compound & symmetry & functional & min. optical phonon freq. at Γ (imag. as negative) [cm-1] \\
\hline
Ir3PtAl4 & Pmmm, No. 47 & DFT-PBEsol & 86.46 \\